First-principles data

1. CrS3Sb (001) (Pnma), 6.3 Å film: DFT-PBEsol ionization potential 4.76 eV